At the r2SCAN level, a (010) slab of ErScNi [Pm] (non-spin-polarized) shows a surface energy per unit area of 1.3 J m⁻².